AlInS3 (space group Cm, monoclinic), freestanding sheet, 1 layer by r²SCAN+D3(BJ) (remark: doubtful) => ionization potential (IP) 6.83 eV
Ta2WSi6 (space group C222), (001) surface, 19.7 Å film by PBE => work function φ 4.09 eV
B2 CoTi by PBE => net magnetization 0.40 μ_B/atom
Pt2Si (space group I4/mmm), neutral Pt-on-Si antisite, 24-atom cell, Pt-rich by PBEsol => ΔEf 1.61 eV
ordered Zn0.75Cd0.25Te (space group P-43m, cubic) by bond-order (force field) => mean atomic volume 29.0 Å³ per atom
MgPb (space group Pmma, orthorhombic), (1 0 0) surface plane, 16.0 Å film by PBEsol (remark: doubtful: the k-mesh, or the interpolation on it, may be too coarse) => DOS within ~0.2 eV of EF 0.399 states/eV per atom
ordered WS1.5Se0.5 (space group Pmn21, orthorhombic), freestanding sheet, 3 layers by PBE+D3(BJ) (remark: doubtful) => ionization potential (IP) 5.51 eV
Na2LiRh3O6 (space group C2/m), (010) surface, 4.7 Å film by r2SCAN => average nearest-neighbor distance 2.064 Å, slab thickness d between the centres of the outermost atoms 3.468 Å, minimum interatomic distance 1.974 Å
Fe4SeTe3 (space group Amm2), sheet, 2 layers by PBE+D3(BJ) => average nearest-neighbor distance 2.473 Å, vertical distance between the top and bottom atoms 9.978 Å, mean interlayer distance 6.250 Å
ZrNI (space group R-3m), neutral Zr vacancy, 24-atom cell by HSE06 (remark: doubtful: the moment doesn't fit the electron count, so bands are partly filled on this k-mesh) => computed widest gap in the density of states around EF 1.123 eV, computed occupied-unoccupied gap 0.000 eV, total spin magnetic moment of the cell 1.749 μ_B, largest atomic spin magnetic moment 0.521 μ_B
CdPbSSe (space group I-4m2) by r2SCAN => electron effective mass m* 0.25 m_0
NaO3Pd2 (space group R-3m, rhombohedral) by MACE-MPA-0 (machine-learned potential) => mean atomic volume 15.2 Å³ per atom
C54 Ge2Ti (space group Fddd, orthorhombic), (0 1 0) surface plane, 6.4 Å film by optB88-vdW => DOS within ~0.2 eV of EF 0.501 states/eV per atom
MgHgZnS3 (space group P3m1), (11-20) surface, 6.0 Å film by revPBE => ionization potential (IP) 5.85 eV
Ca6SnGeO2 (space group Fm-3m), P substituting for Ge, 1 in 4 by PBEsol => a 9.430 Å, average of the 12 shortest interatomic distances from the doping site 3.349 Å, change in cell volume per atom -0.422 %
ordered Ge1.5Si1.5N4 (space group C2, monoclinic), neutral V_{Si} (site 1 of 2), 28-atom cell by PBEsol => computed widest gap in the density of states around EF 2.168 eV, computed occupied-unoccupied gap 0.000 eV
CuO2Sn (space group P4mm, tetragonal), freestanding sheet, 3 layers by PBE+D3 (remark: doubtful) => work function φ 4.97 eV
Bi2GeTe4 (space group R-3m, rhombohedral), freestanding sheet, 1 layer by LDA => EA 4.40 eV
ordered Mg2Si0.5Ge0.5 (space group R-3m, rhombohedral), neutral Ge_{Mg} (next to 3 Ge and 1 Si), under +1.6% of biaxial strain in the (0001) plane ({111} on the underlying cubic axes), 24-atom cell by HSE06 (remark: doubtful: the step to a band edge, which was taken from another method's bands, may not hold here) => computed occupied-unoccupied gap 0.000 eV
InAlN2 (space group Pmc21), neutral Al vacancy, 32-atom cell by PBE => average nearest-neighbor outward relaxation at the defect site 0.305 Å, maximum host-atom displacement Δr_max 0.363 Å
orthorhombic Cu2GeSe3 (space group Imm2, orthorhombic), (1 0 0) surface plane, 4.0 Å film by PBE => EA 4.17 eV
GeO8SiTi2 (space group C2, monoclinic) by PBEsol => directionally averaged hole effective mass (harmonic mean) 2.051 m_0, G_VRH 16.59 GPa, modulus of elasticity (Hill average) 38.53 GPa, frequency of the highest optical mode at Γ in the computed cell 1075 cm-1, ν (Hill average) 0.162, longitudinal wave speed cL in a polycrystal 4.328 km/s
wurtzite GaP (space group P63mc, hexagonal), (11-20) surface plane, 9.6 Å film by rSCAN (remark: doubtful: it includes the strain energy of another functional's geometry) => surface energy σ 0.80 J/m2 [experiment: GaP (F-43m): surface energy = 2 J/m² (single crystal, (111) face, indentation bend fracture)]
LiNiSSe (space group P3m1), (11-20) surface, 6.9 Å film by PBE+rVV10L => computed VBM–CBM gap 0.00 eV
Bi2InSbTe6, neutral V_{Te} (next to 3 Bi, 1 In and 2 Sb) in a sheet, 20-atom cell by PBE+D3 (remark: doubtful) => work function φ 4.51 eV
t-Se, Cl_{Se}, 1 in 27 by PBE+D3(BJ) => energy of substitution 0.27 eV
TeO2 (space group P212121), (010) surface, 7.4 Å film by HSE06@PBE => ionization potential (IP) 6.64 eV
K6MnO4 (space group P63mc), Fe substituting for Mn, 1 in 4 by HSEsol => computed widest gap in the density of states around EF 0.748 eV, computed occupied-unoccupied gap 0.253 eV, total spin magnetic moment of the cell 19 μ_B, largest atomic spin magnetic moment 3.884 μ_B
HfNW (space group P31m, trigonal), O_{N} (site 2 of 2), 1 in 9 by WC => DOS within ~0.4 eV of EF 0.330 states/eV per atom
NiO8Ta2Ti (space group Imm2, orthorhombic), Mo_{Ta} (site 2 of 2), 1 in 6 by PBE => a 6.676 Å, b lattice parameter 6.690 Å, c 6.039 Å, average of the 6 shortest interatomic distances from the doping site 1.979 Å, change in cell volume per atom -0.899 %
1T-PtTe2, (10-10) surface plane, 7.0 Å film by PBE => surface energy σ 0.38 J/m2
CdHgSTe (space group P3m1, trigonal) by Stillinger-Weber (force field) => G_VRH 20.66 GPa, modulus of elasticity (Hill average) 54.62 GPa, c11 78.80 GPa, c12 39.48 GPa, c13 34.36 GPa, c33 85.63 GPa